Simulation summary

Bi1 K1 O6 Sn2 in P4/mmm by GGA-PBEsol (remark: doubtful) -> mh* (harmonic average over directions) 1.584 mₑ
B1 N1 in P-6m2, under biaxial strain of +1% in the (0001) plane by DFT-LDA (remark: doubtful) -> mh* (harmonic average over directions) 0.887 mₑ
Ba1 O6 Pb1 Zr2 in Pmm2 by r²SCAN (remark: doubtful) -> mh* (harmonic average over directions) 1.771 mₑ
cubic perovskite SnTiO3 by GGA-PBE -> mh* (harmonic average over directions) 0.367 mₑ
Ag1 Bi1 F4 in R-3m by PBE+D3 (remark: doubtful) -> mh* (harmonic average over directions) 4.000 mₑ
O6 Pb1 Sc2 Zr1 in Pmn2_1, uniaxial strain ε = +4.5% along [100] by r²SCAN+rVV10 -> mh* (harmonic average over directions) 2.286 mₑ
cubic BaTiO3, under 3 GPa pressure by GGA-PBEsol (remark: doubtful) -> mh* (harmonic average over directions) 1.088 mₑ
Al1 In3 N4 in Pm by GGA-PBEsol -> mh* (harmonic average over directions) 0.170 mₑ, Voigt–Reuss–Hill shear modulus 64.63 GPa, aggregate Young's modulus Y (VRH) 169.4 GPa, ν_VRH 0.310, empirical-model Hv 9.760 GPa
O5 S1 Sn2 in C2/m, keeping the Pb2SO5 lattice by SCAN -> mh* (harmonic average over directions) 2.462 mₑ
Ag1 As1 Hg1 O3 in Cc by r²SCAN (remark: doubtful) -> mh* (harmonic average over directions) 2.553 mₑ
Cu1 La1 O1 Se1 in P4/nmm, under biaxial strain of -0.5% in the (110) plane by AM05 -> mh* (harmonic average over directions) 0.563 mₑ, strain energy Es 0.370 meV/atom, average in-plane stress (tensile positive) -0.683 GPa; vs expt.: Cu1 La1 O1 Se1 (P4/nmm): hole mass 1.6 m_e (1.7e+21 carriers per cm³, 298 K, Mg-doped, degenerate p-type, epitaxial film, free-carrier absorption)
Bi2 Ga1 In1 S6 in P-6m2 by GLLB-SC -> mh* (harmonic average over directions) 0.738 mₑ
cubic perovskite PbSnO3 in Pm-3m, -2% uniaxial strain along [001] by GGA-PBEsol (remark: doubtful) -> mh* (harmonic average over directions) 1.367 mₑ
Ge9 Si1 in Imm2 by GGA-PBEsol (remark: doubtful: the gap is so narrow that the bands may be inverted) -> mh* (harmonic average over directions) 0.036 mₑ
O6 Pb2 Ti1 Zr1 in P4mm, under biaxial strain of +2.4% in the (001) plane, other dimensions fixed by r²SCAN -> mh* (harmonic average over directions) 0.625 mₑ
Al4 P1 Sb3 in Pmm2, under biaxial strain of +2% in the (001) plane by PBE+D3 (remark: doubtful) -> mh* (harmonic average over directions) 0.202 mₑ
ScInS2Te in Imm2 by GGA-PBE (remark: doubtful) -> mh* (harmonic average over directions) 3.232 mₑ
C1 Sn1 in R3m, under biaxial strain of -0.75% in the (0001) plane by GGA-PBE -> mh* (harmonic average over directions) 0.190 mₑ, strain energy Es 1.787 meV/atom, average in-plane stress (tensile positive) -2.371 GPa
Ge1 S1 Se1 Sn1 in Pmc2_1, under biaxial strain of -1% in the (001) plane by optB88-vdW -> mh* (harmonic average over directions) 0.375 mₑ, strain energy Es 1.247 meV/atom, average in-plane stress (tensile positive) -0.785 GPa
Br1 Na1 in Fm-3m, keeping the NaCl lattice by MS2 -> mh* (harmonic average over directions) 0.882 mₑ
Al2 Ga1 In1 O6 in Cm by DFT-LDA -> mh* (harmonic average over directions) 1.028 mₑ
Sn2ZrHfO6 in R3m by GGA-PBE -> mh* (harmonic average over directions) 0.902 mₑ
Al1 Ga2 N4 Sc1 in P-42m, under biaxial strain of +0.5% in the (001) plane by GGA-PBEsol -> mh* (harmonic average over directions) 1.642 mₑ, strain energy Es 0.342 meV/atom, average in-plane stress (tensile positive) 0.996 GPa
S2 Se1 Zn3 in P3m1, under biaxial strain of +4.5% in the (0001) plane, other dimensions fixed by r²SCAN -> mh* (harmonic average over directions) 0.432 mₑ, strain energy Es 40.39 meV/atom, average in-plane stress (tensile positive) 6.477 GPa